First-principles data

| Crystal | Case | Theory | Remark | Result |
|---|---|---|---|---|
| the reaction Ir(CH2CHCH2)(CO)3* + O* → Ir(CH2CCH2)(CO)3* + OH* on Ir(111) precovered with 7.4 O per nm² | 1.61 nm² cell | r2SCAN+rVV10//rev-vdW-DF2 | the same calculation in rev-vdW-DF2 missed its lab check on clean surfaces' barriers; a ligand is bound by another atom than usual; an adsorbed state may be short-lived; the barrier may be far too high, as the path may not begin at the reactant's lowest pose | activation energy relative to the separately adsorbed reactants 1.66 eV |
| cyclo[C(CHCH3)CH(O)CHCHCH]_ad + O_ad → cyclo[C(CHCH2)CH(O)CHCHCH]_ad + OH_ad on the (100) surface of Rh | - | RPBE//rev-vdW-DF2 | - | activation energy relative to the separately adsorbed reactants 1.09 eV |
| surface reaction ZrI4* + AlCl3* → AlCl3I* + ZrI3* on Al-terminated D0_23-ZrAl3(110) | - | rev-vdW-DF2 | this method missed its lab check | activation energy relative to the separately adsorbed reactants 1.87 eV |
| CH3CH2OH* + Br* → CH3CH2O* + HBr* on Mo(110) (5.3 Br/nm² precoverage) | 1.12 nm² cell | RPBE//rev-vdW-DF2 | the layer rearranges into a higher form than its reference, and a lower one may exist | activation energy relative to the separately adsorbed reactants 1.47 eV; activation energy of the reverse reaction from the separately adsorbed products 0.31 eV; ΔΔE_TS (covered − clean, each vs. gas phase) 0.95 eV |
| the reaction Ru(CH2CHCH2)2* + O* → Ru(CH2CHCH2)* + CH2CHCH2O* on Ru(0001) | - | rev-vdW-DF2 | this method missed its lab check; the saddle is only one stage's, and another may be higher; a lower path, on which other bonds change too, may exist; the barrier may be far too high, as the path may not begin at the reactant's lowest pose; DFT didn't follow the whole path | activation energy relative to the separately adsorbed reactants 2.44 eV |